r²SCAN+rVV10 predicts that CaZn₂BiSb (P3m1) has a colour parameter L* of 74, a color coordinate a* of -1, a b* coordinate in CIELAB colour space of -5 and a C* of 5.